Computed values

Calculations on In–O bond cleavage in InCl$_{2}$(H$_{2}$O)-OIn(OH)$_{2}$(H$_{2}$O) (a cluster model of In$_{2}$O$_{3}$) by H$_{3}$PO$_{4}$ in aqueous solution (3 additional explicit waters, etchant concentration 1 mol/L, via initial coordination of the entering group to the metal) with ωB97M-V/SMD//B3LYP-D4 (remark: this method missed its lab check; the change with temperature is unreliable; the metal has fewer neighbors than in many solids, so may react far more easily than its film; the metal may hold too few waters; ωB97M-V's barriers on metals are below measured ones; forms with a further bridge, which can be much lower, were left out) yield a Gibbs energy barrier at 80 °C (largest rise from the reactants or any minimum reached first) of 37.3 kJ/mol, a log10 of the Eyring rate per bond in s⁻¹ (80 °C, 1 mol/L of etchant) of 7.3, a Gibbs energy barrier at 160 °C (largest rise from the reactants or any minimum reached first) of 39.2 kJ/mol and a log10 of the Eyring rate per bond in s⁻¹ (160 °C, 1 mol/L of etchant) of 8.2.
Calculations on the oxidation of the In–As bond in InAs (modeled as the cluster In(OH)$_{2}$(H$_{2}$O)-AsH$_{2}$) by H$_{2}$O$_{2}$ together with H$_{3}$O⁺ in water (1 mol dm⁻³ preassociated etchant, 3 further water molecules treated explicitly, oxidation in more than one elementary step) with ωB97M-V/SMD//B3LYP-D4 (remark: this method missed its lab check; the change with temperature is unreliable; B3LYP-D4 and ωB97M-V disagree, so the saddle may be misplaced; probably too high, as this functional overestimates saddles with a long O-O bond; the metal has fewer neighbors than in many solids, so may react far more easily than its film; the metal may hold too few waters; ωB97M-V's barriers on metals are below measured ones) yield a Gibbs energy barrier at 80 °C (largest rise from the reactants or any minimum reached first) of 107.6 kJ/mol and a log10 of the Eyring rate per bond in s⁻¹ (80 °C, 1 mol/L of preassociated etchant) of -3.0.
Calculations on the aqueous cleavage of the Si-N bond of Si(NH2)2(OH)-NHSiH3 (a cluster model of silicon nitride) by H3PO4 (3 further explicit waters, etchant at 1 mol/L, associative path) with ωB97M-V/SMD//B3LYP-D4 (remark: this method missed its lab check; the change with temperature is unreliable; probably overstates the barrier, as another protonated group would leave first; ωB97M-V's Si-N barriers are far below those from measured etch rates) yield a Gibbs energy barrier at 80 °C (largest rise from the reactants or any minimum reached first) of 56.6 kJ/mol and a Gibbs energy barrier at 160 °C (largest rise from the reactants or any minimum reached first) of 58.7 kJ/mol.
Calculations on the Si-Si bond oxidation of Si(OH)$_{3}$-Si(SiH$_{3}$)$_{2}$GeH$_{3}$ (SiGe cluster model) by HO$_{2}$⁻ in aqueous solution (reactants plus 3 explicit H2O, etchant conc. 1 M, multistep oxidative route) with ωB97M-V/SMD//B3LYP-D4 (remark: this method missed its lab check; the change with temperature is unreliable) yield a Gibbs energy barrier at 80 °C (largest rise from the reactants or any minimum reached first) of 40.3 kJ/mol and a log10 of the Eyring rate per bond in s⁻¹ (80 °C, 1 mol/L of etchant) of 6.9.
With ωB97M-V/SMD//B3LYP-D4, we obtain for the aqueous oxidation of the Ge-Ge bond of Ge(OGeH3)(GeH3)2-GeH3 (a cluster model of germanium under its native oxide) by peracetic acid (reactants plus 3 explicit H2O, etchant conc. 1 M, multistep oxidative route) (remark: this method missed its lab check; the change with temperature is unreliable; probably too high, as this functional overestimates saddles with a long O-O bond; ωB97M-V's barriers for Ge and SiGe are far above those from measured etch rates) a Gibbs energy barrier at 80 °C (largest rise from the reactants or any minimum reached first) of 114.0 kJ/mol and a log10 of the Eyring rate per bond in s⁻¹ (80 °C, 1 mol/L of etchant) of -4.0.
Calculations on the etch reaction in which H$_{3}$PO$_{4}$ in water breaks the Zn-O bond of Zn(OH)(H$_{2}$O)$_{2}$-OZn(OH)(H$_{2}$O)$_{2}$ (a cluster mimicking IGZO, ITO or another oxide of In, Ga, Zn or Sn) (3 additional explicit waters, etchant concentration 1 mol/L, via initial coordination of the entering group to the metal) with ωB97M-V/SMD//B3LYP-D4 (remark: this method missed its lab check; the change with temperature is unreliable; the metal has fewer neighbors than in many solids, so may react far more easily than its film; the metal may hold too few waters; ωB97M-V's barriers on metals are below measured ones; forms with a further bridge, which can be much lower, were left out) yield a Gibbs energy barrier at 80 °C (largest rise from the reactants or any minimum reached first) of 28.9 kJ/mol, a log10 of the Eyring rate per bond in s⁻¹ (80 °C, 1 mol/L of etchant) of 8.6, a Gibbs energy barrier at 160 °C (largest rise from the reactants or any minimum reached first) of 28.9 kJ/mol and a log10 of the Eyring rate per bond in s⁻¹ (160 °C, 1 mol/L of etchant) of 9.5.
Calculations on H$_{2}$PO$_{4}$⁻ attack on cluster-modeled low-k organosilicate (Si(OSiH$_{3}$)(CH$_{3}$)$_{2}$-OSiH$_{3}$) in water with Si-O bond rupture (3 added explicit waters, c(etchant) = 1 mol/L, along the associative path) with ωB97M-V/SMD//B3LYP-D4 (remark: this method missed its lab check; the change with temperature is unreliable) yield a Gibbs energy barrier at 80 °C (largest rise from the reactants or any minimum reached first) of 98.0 kJ/mol, a log10 of the Eyring rate per bond in s⁻¹ (80 °C, 1 mol/L of etchant) of -1.6, a Gibbs energy barrier at 160 °C (largest rise from the reactants or any minimum reached first) of 114.5 kJ/mol and a log10 of the Eyring rate per bond in s⁻¹ (160 °C, 1 mol/L of etchant) of -0.8.
Calculations on H$_{3}$O⁺-assisted cleavage of the Si–N bond by H$_{3}$PO$_{4}$ in water for the Si(CH$_{3}$)(NH$_{2}$)$_{2}$-NHSiH$_{3}$ cluster model of SiCN (with 3 extra water molecules treated explicitly, 1 mol L⁻¹ preassembled etchant, via an associative pathway) with ωB97M-V/SMD//B3LYP-D4 (remark: this method missed its lab check; the change with temperature is unreliable; probably overstates the barrier, as another protonated group would leave first; ωB97M-V's Si-N barriers are far below those from measured etch rates) yield a Gibbs energy barrier at 80 °C (largest rise from the reactants or any minimum reached first) of 45.2 kJ/mol, a log10 of the Eyring rate per bond in s⁻¹ (80 °C, 1 mol/L of preassociated etchant) of 6.2, a Gibbs energy barrier at 160 °C (largest rise from the reactants or any minimum reached first) of 45.3 kJ/mol and a log10 of the Eyring rate per bond in s⁻¹ (160 °C, 1 mol/L of preassociated etchant) of 7.5.
With ωB97M-V/SMD//B3LYP-D4, we obtain for water attack on cluster-modeled ZrO$_{2}$ (Zr(OH)$_{3}$-OZr(OH)$_{3}$) with Zr-O bond rupture in aqueous solution (no additional explicit H2O molecules, 1 mol/L etchant, hydrolytic route) (remark: this method missed its lab check; the change with temperature is unreliable; the metal has fewer neighbors than in many solids, so may react far more easily than its film; the metal may hold too few waters; ωB97M-V's barriers on metals are below measured ones; forms with a further bridge, which can be much lower, were left out) a Gibbs energy barrier at 80 °C (largest rise from the reactants or any minimum reached first) of 55.7 kJ/mol, a log10 of the Eyring rate per bond in s⁻¹ (80 °C, in pure water) of 4.6, a Gibbs energy barrier at 160 °C (largest rise from the reactants or any minimum reached first) of 57.8 kJ/mol and a log10 of the Eyring rate per bond in s⁻¹ (160 °C, in pure water) of 6.0.
With ωB97M-V/SMD//B3LYP-D4, we obtain for Si-Si back-bond oxidation of edge SiH(OH)-Si on an H-saturated Si10 cluster mimicking a (100) silicon face, by peroxyacetic acid and HF in water (1 mol dm⁻³ preassociated etchant, 3 further water molecules treated explicitly, oxidation in more than one elementary step) (remark: this method missed its lab check; the change with temperature is unreliable) a Gibbs energy barrier at 80 °C (largest rise from the reactants or any minimum reached first) of 83.5 kJ/mol and a log10 of the Eyring rate per bond in s⁻¹ (80 °C, 1 mol/L of preassociated etchant) of 0.5.
With ωB97M-V/SMD//B3LYP-D4, we obtain for Si–O bond cleavage in SiF$_{3}$-OSn(OH)$_{3}$ (tin silicate cluster model) by OH⁻ in aqueous solution (3 added explicit waters, c(etchant) = 1 mol/L, along the associative path) (remark: this method missed its lab check; the change with temperature is unreliable; the metal has fewer neighbors than in many solids, so may react far more easily than its film; the metal may hold too few waters; forms with a further bridge, which can be much lower, were left out) a Gibbs energy barrier at 80 °C (largest rise from the reactants or any minimum reached first) of 32.6 kJ/mol and a log10 of the Eyring rate per bond in s⁻¹ (80 °C, 1 mol/L of etchant) of 8.0.
Calculations on the aqueous oxidation of the Si-B bond of SiH2(OH)-BH3⁻ (a cluster model of boron-doped silicon) by H2O2 with NH3 (+3 explicit H2O, [preassociated etchant] = 1 M, one-step oxidation) with ωB97M-V/SMD//B3LYP-D4 (remark: this method missed its lab check; the change with temperature is unreliable) yield a Gibbs energy barrier at 80 °C (largest rise from the reactants or any minimum reached first) of 121.0 kJ/mol and a log10 of the Eyring rate per bond in s⁻¹ (80 °C, 1 mol/L of preassociated etchant) of -5.0.
With ωB97M-V/SMD//B3LYP-D4, we obtain for the aqueous cleavage of the Si-C bond of Si(OH)2-CH2 in the ring Si(OH)2CH2(SiH2CH2) (a cluster model of SiC or SiCO) by acid hydrolysis with H3O⁺ (3 further explicit waters, etchant at 1 mol/L, direct path with no adduct) (remark: this method missed its lab check; the change with temperature is unreliable; probably too high, as the hydronium must stay beside the bond) a Gibbs energy barrier at 80 °C (largest rise from the reactants or any minimum reached first) of 126.3 kJ/mol, a log10 of the Eyring rate per bond in s⁻¹ (80 °C, 1 mol/L of etchant) of -5.8, a Gibbs energy barrier at 160 °C (largest rise from the reactants or any minimum reached first) of 142.1 kJ/mol and a log10 of the Eyring rate per bond in s⁻¹ (160 °C, 1 mol/L of etchant) of -4.2.
Calculations on Ti–O bond cleavage in TiF$_{3}$-OTi(OH)$_{3}$ (a cluster model of TiO$_{2}$) by H$_{3}$PO$_{4}$ in aqueous solution (3 additional explicit waters, etchant concentration 1 mol/L, via initial coordination of the entering group to the metal) with ωB97M-V/SMD//B3LYP-D4 (remark: this method missed its lab check; the change with temperature is unreliable; the metal has fewer neighbors than in many solids, so may react far more easily than its film; the metal may hold too few waters; ωB97M-V's barriers on metals are below measured ones; forms with a further bridge, which can be much lower, were left out) yield a Gibbs energy barrier at 80 °C (largest rise from the reactants or any minimum reached first) of 51.5 kJ/mol, a log10 of the Eyring rate per bond in s⁻¹ (80 °C, 1 mol/L of etchant) of 5.3, a Gibbs energy barrier at 160 °C (largest rise from the reactants or any minimum reached first) of 53.2 kJ/mol and a log10 of the Eyring rate per bond in s⁻¹ (160 °C, 1 mol/L of etchant) of 6.5.
Calculations on Al–N bond cleavage in AlF$_{2}$(H$_{2}$O)-NHAl(OH)$_{2}$(H$_{2}$O) (a cluster model of AlN) by HF in aqueous solution (3 additional explicit waters, etchant concentration 1 mol/L, via initial coordination of the entering group to the metal) with ωB97M-V/SMD//B3LYP-D4 (remark: this method missed its lab check; the change with temperature is unreliable; the metal has fewer neighbors than in many solids, so may react far more easily than its film; the metal may hold too few waters; ωB97M-V's barriers on metals are below measured ones; forms with a further bridge, which can be much lower, were left out) yield a Gibbs energy barrier at 80 °C (largest rise from the reactants or any minimum reached first) of 45.7 kJ/mol and a log10 of the Eyring rate per bond in s⁻¹ (80 °C, 1 mol/L of etchant) of 6.1.
Calculations on the oxidation of the Si–Ge bond in SiGe (modeled by the cluster SiH$_{2}$(OH)-GeH$_{3}$) by H$_{2}$O$_{2}$ combined with NH$_{3}$ in aqueous solution (1 mol dm⁻³ preassociated etchant, 3 further water molecules treated explicitly, oxidation in more than one elementary step) with ωB97M-V/SMD//B3LYP-D4 (remark: this method missed its lab check; the change with temperature is unreliable; ωB97M-V's barriers for Ge and SiGe are far above those from measured etch rates) yield a Gibbs energy barrier at 80 °C (largest rise from the reactants or any minimum reached first) of 56.1 kJ/mol and a log10 of the Eyring rate per bond in s⁻¹ (80 °C, 1 mol/L of preassociated etchant) of 4.6.